DFT results

* B1 KF: GGA-PBEsol elastic constant C33 69.7 GPa, elastic constant C44 13.6 GPa, elastic constant C66 13.6 GPa; vs experimental value: C44 12.5 GPa (rocksalt)
* MgO (Fm-3m): r²SCAN elastic constant C33 312 GPa, elastic constant C44 157 GPa, elastic constant C66 157 GPa; vs experimental value: C44 148 GPa (single crystal, 298 K, adiabatic)